With DFT (PBEsol), we obtain for Ge on the Si site in Pd13Si2 [P-1] (1 of 4 replaced) a density of states within about 0.4 eV of the Fermi level of 0.878 states/eV per atom. Calculations on In on the Sn site in orthorhombic Pd2Sn (1 of 8 replaced) with hybrid DFT (HSE06) yield a density of states within about 0.4 eV of the Fermi level of 0.260 states/eV per atom.